Simulation summary

According to rev-vdW-DF2, an ordered monolayer of the carboxylic acid C13H10O2 (R-COOH → RCOO* + ½ H2, R = biphenyl-4-yl) on clean Co(0001) (3.81 molecules per square nanometre, with 2 in the computational cell) has a number of adsorbate–surface bonds averaged over the molecules of 2 per molecule and a mean molecule–substrate oxygen–cobalt bond distance of 1.96 angstrom. At the rev-vdW-DF2 level, the band of the bend of CH bonded to two C and W (mixed with the C-N stretch of NH bonded to C and two W; the 2nd highest in wavenumber of 7 such; 2 modes per cell) at the reacting site after the step aniline → NHPh* + H* (aniline dissociates at a bond to H) on bare W(110) (1.1 nm² cell) (remark: not checked against measurements; the product may have lower forms) shows a per-cell infrared absorption intensity for light polarized normal to the surface of 0.2 km/mol. At the PBEsol ΔSCF on r2SCAN geometries level, the (Li_i + Ga_As) complex in gallium arsenide GaAs (charge -1, atom: As with 4 Ga at 2.45 to 2.54 Å and 1 Li at 2.56 Å, 2.6 Å from the defect) (remark: such values missed their lab check; one k-point can split like atoms by about 0.3 eV) shows a ΔBE(As 3d) vs. defect-free bulk of -0.22 eV. According to r2SCAN molecular dynamics, one impact of a neutral 75 eV Ar atom on Si(100)-(2×1):Cl with one Cl per dimer Si atom (perpendicular incidence, target point 0.1 Å from the highest Si, line 0.75 Å from Cl lying 1.9 Å above the top and 0.10 Å from Si lying at the top, substrate at 0 K) (remark: one trajectory, not a mean) has a maximum depth d_max of Ar below the topmost host atom (negative above it) of -0.34 angstrom, a minimum projectile–Cl separation during the impact of 1.35 angstrom, a minimum projectile–Si separation during the impact of 1.54 angstrom, a max. recoil energy (target Si atoms) of 14.90 eV and a max. recoil energy (target Cl atoms) of 37.91 eV. At the hybrid DFT (HSE06) level, the point defect Cu_Ti in rutile TiO2 (space group P42/mnm) (μ_tot(q = +1) = 4 μB, μ_tot(q = 0) = 3 μB) (remark: the same atoms are lower as another defect; depends on the cell's size; from an extrapolated curve; such barriers missed their lab check, and real ones can be far lower) shows a classical electron capture barrier at charge +1 from the configuration coordinate diagram of 1.06 eV and an electron capture barrier from Marcus theory (initial charge state +1) of 0.74 eV. At the HISS level, the point defect Ta_Ga in monoclinic Ga2O3 (on Ga bonded to 6 O at 2.00 Å on average, magnetization 0 μB per cell at charge +2 and 1 μB per cell at charge +1) (remark: the host also self-traps holes; such values missed their lab check) shows a vertical emission energy for radiative hole capture at charge state +1 of 3.24 eV. According to r2SCAN+rVV10, the etch step *Ga + *NH + HF(g) + H2O(g) → *Ga-F + *NH-H + H2O(g) (HF splitting its H-F bond over Ga and NH, with H2O as the proton's relay) on (10-10) surface of GaN with one OH bonded to each outermost gallium atom and one H to each outermost nitrogen atom (supercell cross-section 0.99 nm²) has a vacuum-referenced highest occupied eigenvalue of the slab prior to the step of -6.52 eV and a pre-reaction lowest unoccupied energy level of the slab with respect to vacuum of -3.64 eV. According to transition-state theory on r2SCAN+rVV10, the reaction O-H* + BEt3 → O-BEt2* + C2H6 (first ligand exchange) on α-cristobalite SiO2(101) with 4.9 single silanols per nm² (1.63 nm² cell) (remark: this method missed its lab check on barriers) has a log10 surface reaction rate constant (s⁻¹, from the adsorbed state, 100 °C) of 0.1, a log10 surface reaction rate constant (s⁻¹, from the adsorbed state, 200 °C) of 2.6, a log10 surface reaction rate constant (s⁻¹, from the adsorbed state, 300 °C) of 4.3 and a log10 surface reaction rate constant (s⁻¹, from the adsorbed state, 400 °C) of 5.4. At the ωB97M-V/C-PCM//B3LYP-D4 level, the aqueous cleavage of the Y-O bond of Y(OH)2(H2O)-OSi(OH)3 (a cluster model of a silicate of Y) by HCl (3 further explicit waters, etchant at 1 mol/L, its parts already together, a path on which the metal first binds the new group) (remark: this method missed its lab check; includes the metal's uptake of water; the metal may hold too few waters; forms with a further bridge, which can be much lower, were left out) shows a ΔG(separated reactants → product complex) at 25 °C of -138.1 kJ mol⁻¹. According to r2SCAN ΔSCF, the (S_C + C_Si) complex in 4H-SiC (4H polytype, charge 0, on the C site with 4 Si at 1.88 to 1.90 Å and the Si site with 4 C at 1.88 to 1.89 Å, atom: Si with 3 C at 1.85 Å and 1 S at 2.14 Å, 2.1 Å from the defect) (remark: such values missed their lab check; the frozen core may make Si's shifts 10 to 20% too large) has a Si 2p BE shift referenced to the same crystallographic site in the pristine host of 0.46 eV, a Si 2p BE shift referenced to the mean over Si sites in the pristine host of 0.48 eV, an initial-state term of ΔE_B(Si 2p) (defective minus perfect crystal, same site) of 0.48 eV and a final-state term of the Si 2p CLS (referenced to the equivalent site in the defect-free bulk) of -0.02 eV. At the harmonic transition-state theory on rev-vdW-DF2 level, the decomposition of CH3CH2I* to C2H5* + I* on the (0001) surface of ruthenium precovered with ethylbenzene at 1.3 molecules per square nanometer (1.59 nm² cell, PhEt: ethylbenzene) (remark: this method missed its lab check on clean surfaces' barriers; any barrier to entering the layer is left out) shows a common logarithm of the reaction probability per surface collision from the gas phase at 300 °C, layer blocking not included of 0.0. At the hybrid DFT (HSE06) level, the point defect Mn_i in Aurivillius-phase SrBi2Ta2O9 (space group Cmc21) (remark: a lower state may be missing; a further charge may be stable; this method missed its lab check) shows a lowest stable charge state of 0.00 e. At the hybrid DFT (HSE06) level, the (N_O + Ga_Zr) complex in m-ZrO2 (charge +3, spin 1/2, on the O site with 3 Zr at a mean 2.09 Å, about C1 symmetry, nucleus: O with 1 N at 1.29 Å and 2 Zr at 2.18 to 2.43 Å, 1.29 Å from the atom with the most spin) shows a site-projected net spin of p character (PAW sphere) of 0.192 electrons. According to PBEsol ΔSCF on r2SCAN+rVV10 geometries, an O atom (bonded to C and Si) of intact adsorbed Si(OEt)4 on bare monoclinic HfO2(-111) (coverage 0.76 per nm²) (remark: not checked against measurements) has an O 1s CLS (ref. O bonded to C and Si in Si(OEt)4 gas) of -0.21 eV. At the r2SCAN+rVV10 level, monoclinic (P21/c) Hf0.75Zr0.25O2 with Ge on 3.12% of the cation sites (stress-free, one quasi-random Hf23Zr8GeO64 cell) (remark: not checked against measurements) shows a ΔE vs. Pca2_1 of -39.1 meV per formula unit. At the PBEsol on HSE06 geometries level, an O vacancy with added F (charge +1; 5.7 Å into the amorphous SiO2 from the interface; nearest its centre are F at 0.2 Å, Si at 1.6 Å and O at 2.5 Å) in a stack of amorphous SiO2/amorphous InGaZnO4 heterostructure (remark: atoms' shifts narrowly missed their lab check; one small model of the interface) shows an initial-state shift in the 1s binding energy of one oxygen atom caused by the defect centered 3.9 Å away of 0.16 eV, an initial-state shift in the 1s binding energy of one oxygen atom caused by the defect centered 4.0 Å away of -0.01 eV, an initial-state shift in the 2p binding energy of one silicon atom caused by the defect centered 4.0 Å away of 0.20 eV, an initial-state shift in the 2p binding energy of one silicon atom caused by the defect centered 4.1 Å away of 0.10 eV, an initial-state shift in the 1s binding energy of one oxygen atom caused by the defect centered 4.2 Å away of 0.09 eV and an initial-state shift in the 2p binding energy of one silicon atom caused by the defect centered 4.3 Å away of 0.05 eV.